{"formula": "Si₂CN₄", "sg": "Aea2", "case": "point defect Be_C", "xc": "HSE06", "remark": "this charge state isn't settled", "distance from the Be atom to its nearest neighbour, N (charge +4) [Å]": 1.74, "displacement of the Be atom from the lattice site (charge +4) [Å]": 3.54, "distance from the Be atom to its nearest neighbour, N (charge +3) [Å]": 1.69, "displacement of the Be atom from the lattice site (charge +3) [Å]": 3.07, "distance from the Be atom to its nearest neighbour, N (charge 0) [Å]": 1.47, "displacement of the Be atom from the lattice site (charge 0) [Å]": 0.39}